Computed values

We ran DFT-HSE06 on Sc5Ag4Zn in P4/mmm (-4.5% uniaxial strain along [110], other dimensions held) (remark: doubtful) and found that its E(ε) − E(0) is 18.23 meV per atom.